Simulation summary

[LAK on r²SCAN geometries] amorphous In-Ga-Zn-O (In:Ga:Zn = 2:3:1), O atom (bonded to 3 Ga; 2.67 Å from the defect) at an O vacancy holding one H (charge +1; as H on metal; the missing O was bonded to 1 In and 2 Ga; nearest metals Ga at 1.8 Å, In at 1.9 Å, Ga at 2.8 Å, Ga at 3.3 Å and Ga at 3.4 Å) (remark: such values missed their lab check; a learned potential made the glass; the sign means little, as η is near 1): quadrupole coupling C_Q of ¹⁷O = -2.75 MHz
[DFT (r2SCAN)] a-In-Zn-O (cation ratio In:Zn = 1:3), O atom (bonded to 4 Zn; 3.81 Å from the defect) at interstitial H (charge +1; as a hydroxyl; nearest metals Zn at 2.4 Å, Zn at 2.4 Å, Zn at 2.6 Å, Zn at 2.6 Å and In at 2.6 Å) (remark: such values missed their lab check; a learned potential made the glass): quadrupole coupling C_Q of ¹⁷O = -2.08 MHz, field-gradient asymmetry η = 0.29
[r²SCAN with semicore states] amorphous In-Ga-Zn-O (In:Ga:Zn = 1:2:1), O atom (bonded to 1 In and 2 Ga at 1.85 to 2.22 Å), quenched, defect-free, sample ID 7 (remark: such values missed their lab check; a learned potential made the glass): quadrupole coupling C_Q of ¹⁷O = 5.62 MHz
[HSE06 on r²SCAN geometries] a-Ga-Zn-O (cation ratio Ga:Zn = 1:1), O atom (bonded to 2 Ga and 1 Zn; 3.13 Å from the defect) at an O vacancy with one H 2.2 Å away (charge -1; as H on metal; the missing O was bonded to 1 Ga and 3 Zn; the metals nearest to the vacant site are Zn at 1.5 Å, Zn at 1.9 Å, Zn at 2.1 Å, Ga at 2.3 Å and Ga at 3.4 Å) (remark: such values missed their lab check; a learned potential made the glass; the structure isn't a minimum in HSE06; metals trap two of the electrons): quadrupole coupling C_Q of ¹⁷O = 5.05 MHz
[LAK on r²SCAN geometries] a-In-Zn-O (cation ratio In:Zn = 2:1), O atom (bonded to 2 In and 2 Zn at 1.94 to 2.17 Å), quenched, defect-free, sample ID 8 (remark: such values missed their lab check; a learned potential made the glass): quadrupole coupling C_Q of ¹⁷O = 2.05 MHz
[LAK on r²SCAN geometries] amorphous In-Zn oxide (In:Zn = 1:1), O atom (bonded to 2 In and 2 Zn; 3.34 Å from the defect) at an O vacancy holding one H (charge +1; as H on metal; the missing O was bonded to 1 In and 2 Zn; nearest metals Zn at 1.8 Å, In at 2.1 Å, Zn at 2.4 Å, Zn at 3.4 Å and Zn at 3.5 Å) (remark: such values missed their lab check; a learned potential made the glass; the structure isn't a minimum in HSE06): quadrupole coupling C_Q of ¹⁷O = 2.61 MHz
[DFT (r2SCAN)] amorphous In-Ga-Zn-O (In:Ga:Zn = 5:1:3), O atom (bonded to 3 In and 1 Zn; 2.56 Å from the defect) at an O vacancy with one H 2.5 Å away (charge -1; as H on metal; the missing O was bonded to 2 In, 1 Ga and 1 Zn; the metals nearest to the vacant site are In at 1.8 Å, In at 1.9 Å, In at 2.7 Å, In at 3.3 Å and Ga at 3.6 Å) (remark: such values missed their lab check; a learned potential made the glass; it may ionize in a larger cell; metals trap two of the electrons, and in HSE06 such forms are almost never as stable as charge +1): quadrupole coupling C_Q of ¹⁷O = -1.52 MHz, field-gradient asymmetry η = 0.89
[HSE06 on r²SCAN geometries] amorphous In-Ga-Zn-O (In:Ga:Zn = 3:2:1), O atom (bonded to 2 In, 1 Ga and 1 Zn; 3.97 Å from the defect) at an O vacancy holding two H (charge +2; as one H on metal and a hydroxyl; the missing O was bonded to 2 In and 1 Ga; nearest metals In at 2.0 Å, In at 2.1 Å, Ga at 2.8 Å, Ga at 3.0 Å and Ga at 3.4 Å) (remark: such values missed their lab check; a learned potential made the glass): quadrupole coupling C_Q of ¹⁷O = -2.69 MHz